Calculated properties

When tetragonal YMoSn (space group No. 129) is calculated with r²SCAN+rVV10, the ΔH$_{f}$ is -0.32 eV per atom.
We ran PBEsol on MgVPb (space group P4/nmm) (at 4 GPa) and found that its volume per atom is 18.9 Å3/atom.
When ZnTi5 (space group P-6m2) is calculated with r2SCAN, the bulk resistivity at room temperature is 62.5 micro-ohm cm.
We ran revTPSS on B2 NiAl (space group No. 221) (+1% uniaxial strain along [110]) and found that its mean density of states in a window of roughly ±0.2 eV centred on E$_{F}$ is 0.415 states/eV per atom, its average electron speed at the Fermi level is 6.973 10⁵ m/s, its strain-induced change in total energy is 0.955 meV per atom and its uniaxial stress (+ tensile, − compressive) is 2.669 GPa.